Computed values

Task: estimate the r2SCAN meta-GGA result for a (100) slab of orthorhombic titanium disilicide (Cmcm) (C49 structure, axes a < c < b, 15.9 Å slab, relaxed in the 1×1 cell, a cut that shares one atomic plane's atoms between the two sides, with 1 Ti and 1 Si per cell outermost on one side and 1 Ti and 3 Si per cell on the other, on the side cut with 1 Ti and 1 Si per cell outermost, for the outermost Si atom) (remark: r2SCAN probably overstates the clean faces' magnetism).
Answer: vertical shift from the bulk lattice site (positive towards the vacuum) -0.07 Å, in-plane displacement from the bulk position 0.00 Å, net Bader charge -0.62 e, d_min(Si-Si) 2.429 Å and atomic moment μ_at 0.01 Bohr magnetons

Q: What does PBEsol ΔSCF on r²SCAN geometries give for the Y_Zr-Si_Zr associate in monoclinic zirconia (charge -1, atom: Si with 4 O at 1.64 to 1.70 Å, part of the defect) (remark: such values missed their lab check; the frozen core may make Si's shifts 10 to 20% too large)?
A: The ΔE_B(Si 2p) relative to Si_Zr (q = 0) is -0.30 eV.

Task: estimate the LC-ωPBE-D3(BJ)/SMD//B3LYP-D4 result for OH⁻-induced Ge–Ge cleavage of Ge(GeH3)(OH)2-GeH3 in water (cluster model for Ge) (1 extra explicit H2O, 1 M etchant, associative mechanism) (remark: this method missed its lab check; with so few waters the separated reactants lie too high, so the etchant seems too reactive).
Answer: free energy of the pre-reaction complex with respect to the isolated reactants at 25 °C -7.0 kJ mol⁻¹, ΔG‡(TS1) vs. separated reactants (Ge–O formation + H transfer, 25 °C) 20.5 kJ mol⁻¹, Gibbs free energy at 25 °C of adduct intermediate Int1 referenced to the infinitely separated reactants 14.2 kJ mol⁻¹, ΔG_TS2 (Ge-Ge breaking, T = 25 °C, relative to the free reactants) 43.5 kJ mol⁻¹, relative Gibbs energy ΔG of INT2 (bond cleaved, incoming group bound to the central atom, 25 °C, separated reactants as zero) 36.9 kJ mol⁻¹ and ΔG‡ for H transfer via TS3 measured from the separated reactants at 25 °C 58.0 kJ mol⁻¹

Q: What does r2SCAN meta-GGA give for an O atom (bonded to 1 In, 1 Ga and 2 Zn; 3.76 Å from the defect) at an O vacancy (charge +2; the missing O was bonded to 1 In and 2 Ga; nearest metals Ga at 2.4 Å, In at 2.5 Å, Ga at 3.4 Å, In at 3.4 Å and Ga at 3.4 Å) in amorphous In-Ga-Zn-O (In:Ga:Zn = 2:3:1) (remark: not checked against measurements; a learned potential made the glass; includes a lasting rearrangement of the glass; without the cell's charged background, about 0.2 eV higher per unit of positive charge; with the core hole its sign may differ)?
A: The initial-state oxygen 1s core-electron binding energy minus its mean value in the film without defects is 0.70 eV and the initial-state O 1s core-level shift (CLS) from the same atom's binding energy in the pristine structure is 0.30 eV.

Task: estimate the r2SCAN meta-GGA result for bulk AlP (F-43m) in which C substitutes for 6.25% of the Al (N_C = 1.5×10²¹ cm⁻³) (periodic neutral impurities, r2SCAN lattice of the undoped host) (remark: not checked against measurements).
Answer: average relative change in lattice parameter for an unconstrained cell -1.163 %, Δa/a per unit doping concentration -7.65 Å³ and calculated strain-only band gap change ΔE_g on doping -0.062 eV

Q: What does PBEsol on r²SCAN geometries give for dissolved Sn in trigonal divanadium nitride (P-31m) (chemical potentials bounded by the elemental phases or spontaneous vacancy formation, competing compounds not considered) (remark: the same calculation in r2SCAN missed its lab check; this route is in doubt)?
A: The equilibrium activation energy Q for diffusion via V vacancies in the V-rich limit, measured from its lowest-energy site is 5.29 eV and the activation energy for V-vacancy-mediated diffusion at equilibrium under N-rich conditions, referenced to the most stable site is 3.61 eV.

Task: estimate the r²SCAN with HSE06 band edges result for B on O's site in B-Nb2O5 (C2/c) (on the 8f site with 2 Nb neighbours at a mean 1.94 Å) (remark: a lower state may be missing; a further charge may be stable).
Answer: highest thermodynamically stable charge state 5 e and lower end of the stable charge-state range 3 e

Q: What does PBEsol on HSE06 geometries give for the Te_Si-Bi_Si associate in diamond cubic silicon (Fd-3m) (charge 0, spin 1/2, about C3v symmetry, nucleus: Si with 4 Si at 2.35 to 2.36 Å, 5.72 Å from the atom with the most spin, mean of 6 alike) (remark: probably depends on the cell's size; the isotropic part lacks core polarization)?
A: The ²⁹Si Fermi contact term is -21.3 MHz and the anisotropic ²⁹Si hyperfine constant b (A∥ = a + 2b) is -0.25 MHz.

Q: What does DD-PBE0 on HSE06 geometries give for the Ta_Hf-Ga_Hf associate in ordered Hf0.5Zr0.5O2 (Pc) (polar orthorhombic phase, Hf and Zr in alternate (001) planes, charge +1, spin 1/2, about C1 symmetry, nucleus: Ta with 7 O at 1.92 to 2.27 Å, part of the defect, 4.22 Å from the atom with the most spin) (remark: a lower, rearranged state exists)?
A: The ∫(ρ↑ − ρ↓) dV over the atom's Voronoi cell is 0.000 electrons.

Task: estimate the r²SCAN+rVV10 result for the reaction Si-O + NH3 → Si-NH2 + H-O of one molecule with one Si-O bond in a-TiSi2O6 (one typical bond, r(Si–O) = 1.6 Å, CN(attacked Si) = 4 O, CN(leaving O) = 1 Si + 2 Ti, θ at O = 100°, 151° relative to the bond) (remark: barely checked against measurements; a learned potential made the glass; other bonds change too; probably about 0.2 eV too low, to judge by coupled cluster on molecules; the search is unsure in glasses with a metal; includes the molecule's move from another atom, where it may react more easily; the attacked bond doesn't fully break).
Answer: activation energy E_a from the lowest-energy pre-reaction state at the bond 2.13 eV

Task: estimate the ωB97M-V/C-PCM//B3LYP-D4 result for Si–Si bond oxidation in Si(SiH3)F2-SiH3 (Si cluster model) by aqueous HO2⁻ (microsolvated by 6 additional H2O, c(etchant) = 1 mol/L, oxidation in multiple steps) (remark: this method missed its lab check; the change with temperature is unreliable; another of the molecules may react from a side branch more easily).
Answer: log10 of the Eyring rate constant per bond (s⁻¹) at 80 °C and 1 M etchant 8.3

Q: What does LAK on r²SCAN geometries give for Pb-substituted InGaZnO4 (R3m, 11.1% of the Ga sublattice, 1.4×10²¹ cm⁻³) (Ga and Zn ordered into separate layers, periodic impurities in the neutral charge state, lattice vectors from r2SCAN before doping, SOC off) (remark: not checked against measurements; its carriers are neither clearly free nor bound)?
A: The ΔE_V on doping (host-core aligned) is 0.017 eV, the spectral weight retained by the valence band edge is 95 %, the Pb contribution to the valence band maximum is 0.1 % and the minority-spin VBM minus majority-spin VBM is 0.017 eV.